Task: estimate the LDA result for monoclinic InGa3Al2N6 in Cm (+1.5% (001) biaxial strain).
Answer: hole mass (harmonic mean over directions) 0.683 m_e, energy relative to the unstrained cell 5.244 meV/atom and mean in-plane stress, positive in tension 4.963 GPa

Task: estimate the LDA result for trigonal ScIn2B3N6 in P31m.
Answer: hole mass (harmonic mean over directions) 1.537 m_e

Q: What does GGA-PBEsol give for orthorhombic Al4As3Sb in Amm2?
A: The hole mass (harmonic mean over directions) is 0.217 m_e, the shear modulus (Hill average) is 35.98 GPa, the Young's modulus (Hill average) is 91.36 GPa, the Poisson's ratio (Hill average) is 0.270 and the Vickers hardness (empirical estimate) is 5.432 GPa.

Q: What does GGA-PBE give for monoclinic Pb3SnTi2O9 in Cm?
A: The hole mass (harmonic mean over directions) is 0.578 m_e.

Task: estimate the r²SCAN result for orthorhombic Ba2ScTaO6 in Pmm2 (-1.5% uniaxial deformation along [100]) (remark: doubtful).
Answer: hole mass (harmonic mean over directions) 1.706 m_e

Q: What does r2SCAN+rVV10 give for tetragonal Pb2HfTiO6 in P4/mmm?
A: The hole mass (harmonic mean over directions) is 0.453 m_e.

Q: What does GGA-PBE give for ReO3-type WO3 (-0.75% (110) biaxial strain) (remark: doubtful)?
A: The hole mass (harmonic mean over directions) is 1.620 m_e.

Q: What does GGA-PBE give for orthorhombic Mg3ZnO4 in Pmmm?
A: The hole mass (harmonic mean over directions) is 1.532 m_e.

Task: estimate the GGA-PBEsol result for a sheet of MoSSe (biaxially strained in plane by +1%) (remark: doubtful).
Answer: hole mass (harmonic mean over directions) 4.646 m_e

Task: estimate the GGA-PBE result for tetragonal TaSbO5 in I4mm (remark: doubtful).
Answer: hole mass (harmonic mean over directions) 1.534 m_e

Task: estimate the GGA-PBEsol result for monoclinic In4AlPAs4 in Cm (-2% (010) biaxial strain) (remark: doubtful: the gap is so narrow that the bands may be inverted).
Answer: hole mass (harmonic mean over directions) 0.061 m_e

Q: What does GGA-PBE give for ScGaAl2N4 in Cm (-1.5% uniaxial strain along [010])?
A: The hole mass (harmonic mean over directions) is 1.250 m_e, the energy relative to the unstrained cell is 2.054 meV/atom and the uniaxial stress, positive in tension is -3.760 GPa.

Q: What does GGA-PBE give for monoclinic Cd2SSe in Pm (under uniaxial strain of -1.5% in the [100] direction, other dimensions fixed)?
A: The hole mass (harmonic mean over directions) is 0.274 m_e.

Task: estimate the GGA-PBEsol result for monoclinic ZrTiO4 in C2 (constrained to the ZrSnO4 lattice).
Answer: hole mass (harmonic mean over directions) 1.502 m_e

Q: What does PBEsol+D3 give for cubic CsTlCl3 in Fm-3m (+3% uniaxial deformation along [111])?
A: The hole mass (harmonic mean over directions) is 0.504 m_e.

Q: What does GGA-PBEsol give for tetragonal PbSnMgS3 in I4mm?
A: The hole mass (harmonic mean over directions) is 0.185 m_e.

Q: What does SCAN give for tetragonal YNbO4 in P-4m2 (pressure: 5 GPa) (remark: doubtful)?
A: The hole mass (harmonic mean over directions) is 1.348 m_e.

Q: What does GGA-PBEsol give for tetragonal TiWO5 in I4mm (remark: doubtful)?
A: The hole mass (harmonic mean over directions) is 1.449 m_e.

Task: estimate the rev-vdW-DF2 result for CdSnO2 in P4mm (at 1.5 GPa).
Answer: hole mass (harmonic mean over directions) 0.644 m_e

Task: estimate the GGA-PBEsol result for orthorhombic YTlOSe in Pmm2 (+0.8% (010) biaxial strain).
Answer: hole mass (harmonic mean over directions) 0.544 m_e

Task: estimate the revPBE result for chalcopyrite MgSiN2 in I-42d (+1% uniaxial deformation along [001]) (remark: doubtful: the differences between the cells may be largely numerical noise or rounding).
Answer: hole mass (harmonic mean over directions) 1.462 m_e

Q: What does GGA-PBEsol give for monoclinic SnCSi2O8 in C2 (-0.75% (001) biaxial strain) (remark: doubtful)?
A: The hole mass (harmonic mean over directions) is 3.375 m_e.

Q: What does GGA-PBE give for rhombohedral Cs2TlGaBr3F3 in R3m (remark: doubtful)?
A: The hole mass (harmonic mean over directions) is 1.258 m_e.

Q: What does GGA-PBE give for HfSiO4 in Cmmm (+1.5% shear strain between [010] and [100])?
A: The hole mass (harmonic mean over directions) is 1.759 m_e, the energy relative to the unstrained cell is 0.571 meV/atom and the shear stress is 1.024 GPa.

Q: What does LDA give for monoclinic YScO3 in P2/m (+0.5% (001) biaxial strain)?
A: The hole mass (harmonic mean over directions) is 0.874 m_e.

Task: estimate the GGA-PBEsol result for tetragonal LiAlO2 in P41212 (under biaxial strain of +1% in the (001) plane, other dimensions fixed).
Answer: hole mass (harmonic mean over directions) 2.529 m_e, energy relative to the unstrained cell 1.032 meV/atom and mean in-plane stress, positive in tension 2.030 GPa

Task: estimate the LDA result for rhombohedral In2BAl2N5 in R3m.
Answer: hole mass (harmonic mean over directions) 0.558 m_e

Task: estimate the PBE+D4 result for a sheet of InS (remark: doubtful).
Answer: hole mass (harmonic mean over directions) 3.773 m_e

Q: What does optB88-vdW give for CdZn5S3Se3 in P3m1 (+2.25% shear strain between [1-100] and [11-20])?
A: The hole mass (harmonic mean over directions) is 0.317 m_e.

Task: estimate the GGA-PBEsol result for LiCuHBr in P3m1 (remark: doubtful).
Answer: hole mass (harmonic mean over directions) 0.716 m_e

Q: What does GGA-PBEsol give for trigonal CdZn3S4 in P3m1 (-1% (0001) biaxial strain)?
A: The hole mass (harmonic mean over directions) is 0.475 m_e, the energy relative to the unstrained cell is 1.908 meV/atom and the mean in-plane stress, positive in tension is -1.376 GPa.

Q: What does GFN1-xTB (tight binding) give for beta-Cu2HgI4 (-2.4% (100) biaxial strain)?
A: The hole mass (harmonic mean over directions) is 1.199 m_e, the energy relative to the unstrained cell is 3.804 meV/atom and the mean in-plane stress, positive in tension is -0.794 GPa.